DFT results

Mg5CdO6 (C2/m) / AFQMC on cohesion (with the RPA's size correction) / AFQMC atomization energy per atom 4.807 eV/atom / fraction of the cohesive energy due to electron correlation 33 %
CaGeN (C2/m) / AFQMC on cohesion (with the RPA's size correction) / AFQMC atomization energy per atom 4.05 eV/atom / fraction of the cohesive energy due to electron correlation 52.3 %
CsNbN2 (Fd-3m) / AFQMC on cohesion (with the RPA's size correction) / AFQMC atomization energy per atom 5.32 eV/atom / fraction of the cohesive energy due to electron correlation 53 %
PbGa2Br4 (Cmmm) / AFQMC on cohesion (with the RPA's size correction) / AFQMC atomization energy per atom 2.86 eV/atom / fraction of the cohesive energy due to electron correlation 44.2 %
NaTl2InF6 (Fm-3m) / AFQMC on cohesion (with the RPA's size correction) / AFQMC atomization energy per atom 3.863 eV/atom / fraction of the cohesive energy due to electron correlation 34 %
hexagonal Y2O2S / AFQMC on cohesion (with the RPA's size correction) / AFQMC atomization energy per atom 7.00 eV/atom / fraction of the cohesive energy due to electron correlation 28 %
Ba3In2O5F2 (I4/mmm) / AFQMC on cohesion (with the RPA's size correction) / AFQMC atomization energy per atom 4.96 eV/atom / fraction of the cohesive energy due to electron correlation 37 %
cubic perovskite CsCaBr3 (Pm-3m) / AFQMC on cohesion (with the RPA's size correction) / AFQMC atomization energy per atom 3.646 eV/atom / fraction of the cohesive energy due to electron correlation 24 %
Li4CdO3 (R-3m) / AFQMC on cohesion (with the RPA's size correction) / AFQMC atomization energy per atom 3.77 eV/atom / fraction of the cohesive energy due to electron correlation 37 %